Calculated properties

Crystal, Space group, Case, Functional, Remark, Result, lab value
MoSi2-type Ti2Zn, I4/mmm, -, SCAN, -, density of states within about 0.4 eV of the Fermi level 0.771 states/eV per atom, -
monoclinic intermetallic Ba3PtPd4Au4, C2/m, 1 + 1 superlattice, r²SCAN+SOC, doubtful: it includes the strain energy of another functional's geometry, formation energy -0.6 eV/atom, -
AlTe, Fm-3m, -, r²SCAN+D3(BJ), -, density of states within about 0.4 eV of the Fermi level 0.401 states/eV per atom, -
tetragonal thallium silver sulfide (TlAgS), P4/nmm, -, DFT-r2SCAN, -, formation energy -0.3 eV/atom, "TlAgS (phase not stated): formation enthalpy = -72.9 kJ/mol (298 K, EMF)"
monoclinic intermetallic TiIrRh, P2/m, 1 + 1 superlattice, DFT-HSE06, -, density of states within about 0.4 eV of the Fermi level 0.441 states/eV per atom, -
Sc2InS, P63/mmc, -, DFT-r2SCAN, -, density of states within about 0.4 eV of the Fermi level 0.504 states/eV per atom, -
B2 PdAl, Pm-3m, -, MS2, -, formation energy -0.9 eV/atom, "PdAl (phase not stated): formation enthalpy = -180 kJ/mol, or -0.95 eV/atom"
hexagonal intermetallic AgAu6In, P-6m2, -, r²SCAN+D3(BJ), doubtful: it includes the strain energy of another functional's geometry, formation energy -0.1 eV/atom, -
TiNbC, P3m1, 3 + 3 superlattice, DFT-PBEsol, -, volume 13 Å³/atom, -
monoclinic GeSSe, C2/m, -, r²SCAN+D3(BJ), -, calculated band gap 1.6 eV, -
orthorhombic AgGaSeS, Pmm2, 1 + 1 superlattice, DFT-HSE06, -, shear modulus (Hill average) 21.59 GPa; Young's modulus (Hill average) 57.83 GPa; Poisson's ratio (Hill average) 0.340; longitudinal speed of sound in a polycrystal 4.159 km/s; transverse speed of sound in a polycrystal 2.050 km/s; elastic Debye temperature 239.8 K, -
orthorhombic intermetallic TaNbPd2, Pmma, 1 + 1 superlattice, PET-MAD-S 1.6 (machine-learned potential), -, bulk modulus 186 GPa, -
Li2MnBr4, Cmmm, -, SevenNet-l3i5 (machine-learned potential), -, formation energy -1.3 eV/atom, -
tetragonal intermetallic Ti2Fe4AlGa, P4/mmm, 1 + 1 superlattice, DFT (LDA), -, density of states within about 0.4 eV of the Fermi level 1.066 states/eV per atom; spin polarisation near the Fermi level -38.44 %; largest spin moment on one atom 0.402 μB, -
trigonal strontium calcium tin oxide (Sr3Ca3Sn2O), P-3m1, 2 + 2 superlattice, DFT-PBEsol, -, elastic constant C44 13.91 GPa; Poisson's ratio (Hill average) 0.238; longitudinal speed of sound in a polycrystal 3.961 km/s; transverse speed of sound in a polycrystal 2.322 km/s; elastic Debye temperature 251.8 K, -
tetragonal intermetallic NiPtAl4, P4/mmm, 1 + 1 superlattice, SCAN, doubtful: it includes the strain energy of another functional's geometry, formation energy -0.8 eV/atom, -
Co2PtPdCuSi, Pmm2, 3 + 3 superlattice, DFT-PBEsol, -, density 10.19 g/cm³; mean distance to the nearest neighbour 2.371 Å; lattice constant a 3.853 Å; lattice constant b 3.873 Å; lattice constant c 16.74 Å; mean distance from Si to its 8 nearest neighbours 2.359 Å, -
tetragonal intermetallic MnNi4Cu3, P4/mmm, -, PBEsol+DMFT, -, largest lasting moment of a d shell in the paramagnet 3.315 μB; largest instantaneous moment of a d shell 3.514 μB, -
L10 NiPt, -, -, PET-OMat-S (machine-learned potential), -, volume 13 Å³/atom, -
BaSiGe, P2/c, 2 + 2 superlattice, DFT-r2SCAN, -, mean distance from Si to its 3 nearest neighbours 2.488 Å; mean distance from Ge to its 3 nearest neighbours 2.574 Å, -
rhombohedral cesium scandium oxide (CsScO2), R-3m, -, DFT-r2SCAN, -, elastic constant C33 205.3 GPa; elastic constant C44 33.28 GPa; highest zone-centre vibration of the computed cell 503.9 cm⁻¹; Poisson's ratio (Hill average) 0.263; longitudinal speed of sound in a polycrystal 5.758 km/s; transverse speed of sound in a polycrystal 3.267 km/s, -
NbVReMoB4, Cm, 1 + 1 superlattice, DFT-r2SCAN, -, volume 10 Å³/atom, -
CaNiPdGeSi, Pma2, 2 + 2 superlattice, optB86b-vdW, doubtful: it includes the strain energy of another functional's geometry, formation energy -0.7 eV/atom, -
tetragonal intermetallic Zr2Rh, I4/mmm, -, PBEsol+SOC, -, density of states within about 0.4 eV of the Fermi level 0.846 states/eV per atom, -